crystal & system & theory & remark & result \\
\hline
the sublimation In2(C5H9O2)2(C4H9)4(s) → In2(C5H9O2)2(C4H9)4(g) (C5H9O2 has SMILES [O-]CC1CCCO1, C4H9 has SMILES [CH2-]C(C)C) & molecular crystal, space group P-1, 1 formula unit per primitive cell, hypothetical packing copied from the Al analogue & r2SCAN+rVV10//rev-vdW-DF2 & the same calculation in rev-vdW-DF2 missed its lab check on differences between like compounds & static sublimation energy (no vibrations) 174.2 kJ/mol; sublimation enthalpy at 298 K 171.4 kJ/mol \\
solid Y(C17H29)(C8H8) & molecular crystal, space group P21/c, 4 formula units per primitive cell & rev-vdW-DF2 & this method missed its lab check on differences between like compounds; this functional's sublimation energies depend on the pseudopotentials & static sublimation energy (no vibrations) 137.6 kJ/mol; sublimation enthalpy at 298 K (estimated as the static energy minus 2RT) 132.6 kJ/mol; energy to separate the crystal into unrelaxed molecules 141.4 kJ/mol; energy change of a free molecule on relaxing from its shape in the crystal -3.8 kJ/mol \\
solid Y(C11H24N3)(C5H5)2 (C11H24N3 has SMILES CC(C)[N-]C(=NC(C)(C)C)NC(C)C) & molecular crystal, space group Pbca, 8 formula units per primitive cell, hypothetical packing copied from the Er analogue & rev-vdW-DF2 & this method missed its lab check on differences between like compounds; this functional's sublimation energies depend on the pseudopotentials & static sublimation energy (no vibrations) 138.0 kJ/mol; sublimation enthalpy at 298 K (estimated as the static energy minus 2RT) 133.1 kJ/mol; energy to separate the crystal into unrelaxed molecules 142.4 kJ/mol; energy change of a free molecule on relaxing from its shape in the crystal -4.4 kJ/mol \\
solid Gd(C13H28N3)3 (C13H28N3 has SMILES CC(C)N=C([N-]C(C)C)N(C(C)C)C(C)C) & molecular crystal, space group P21/c, 4 formula units per primitive cell, hypothetical packing copied from the Ce analogue & r2SCAN-D4//rev-vdW-DF2 & the same calculation in rev-vdW-DF2 missed its lab check on differences between like compounds & static sublimation energy (no vibrations) 147.0 kJ/mol; sublimation enthalpy at 298 K (estimated as the static energy minus 2RT) 142.0 kJ/mol; D4 dispersion part of the static sublimation energy 122.4 kJ/mol \\